DFT results

Crystal  Space group  Functional  Result
CsTl2LaF6  R3  r²SCAN  hole effective mass in the ab plane 4.5 m₀; m*_h,∥c 8.5 m₀
Bi₂Ge₃Te₆  R-3m  r2SCAN+rVV10  hole effective mass in the ab plane 0.16 m₀; m*_h,∥c 0.40 m₀
Ba₂ZrTiN₄  P4mm  r²SCAN  hole effective mass in the ab plane 0.46 m₀
Cs₂(HTe)(SeH)  Pm  r2SCAN+rVV10  hole effective mass m_h* at 24° from the (100) normal 1.2 m₀; hole effective mass at 3° from [10−1] 1.3 m₀; hole effective mass along the b axis 1.4 m₀
Na₂InVCl₆  P1  r2SCAN+U+rVV10  hole effective mass m_h* at 10° from the (100) normal 1.9 m₀; hole effective mass at 16° from [01−1] 2.6 m₀; m_h* (15° from b) 6.2 m₀
chalcopyrite ZnSiN₂  -  r²SCAN  hole effective mass in the ab plane 1.3 m₀; m*_h,∥c 1.6 m₀
K₄Tb₃ErSe₈  R-3m  r2SCAN+rVV10  hole effective mass in the ab plane 0.50 m₀; m*_h,∥c 2.9 m₀
C₉H₁₂N₂O₄  P2₁  r2SCAN+rVV10  m_h* along [10−1] 6.8 m₀; hole effective mass along the b axis 18 m₀
C₁₂H₁₂HgI₂N₂  P-1  r2SCAN+rVV10  hole effective mass at 5 degrees from the crystallographic a direction 3.1 m₀; hole effective mass at 10° from the normal to the ab plane 21 m₀
NaPdUSe₃  Cmcm  r²SCAN  effective hole mass parallel to a 1.7 m₀; m*_h,∥c 2.6 m₀
K₂Tl₂HgBr₆  C2/m  r2SCAN+rVV10  hole effective mass at 5° from [101] 0.67 m₀; hole effective mass along the b axis 1.9 m₀; hole effective mass at 3° from [10−1] 4.3 m₀
Gd₃ZnAlS₇  P6₃  r²SCAN  hole effective mass in the ab plane 0.93 m₀; m*_h,∥c 2.5 m₀
ordered Cs₀.₈Rb₀.₂Br  Immm  r2SCAN+rVV10  hole effective mass along the b axis 3.2 m₀; effective hole mass parallel to a 6.8 m₀; m*_h,∥c 7.2 m₀
K2WCl6  C2/m  r2SCAN+U+rVV10  hole effective mass m_h* at 24° from the (100) normal 2.3 m₀; hole effective mass along the b axis 5.1 m₀; hole eff. mass (24° from c) 5.9 m₀
Ba₂SrBN₃  P4/mmm  r²SCAN  hole effective mass in the ab plane 4.5 m₀; m*_h,∥c 0.30 m₀
C₅H₅NICl  P-1  r2SCAN+rVV10  hole effective mass at 4° from [110] 5.9 m₀; hole effective mass at 10° from [1−11] 13 m₀